Computed values

Within HSE06@PBE, rhombohedral barium zinc fluoride (BaZnF$_4$) (R$\bar{3}$m, #166) is found to have a theoretical direct band gap of 6.489 eV.

Within LDA (VWN), trigonal WTaVC$_3$ (P3m1, #156) is found to have a DOS(E$_F$) of 0.477 states/eV per atom.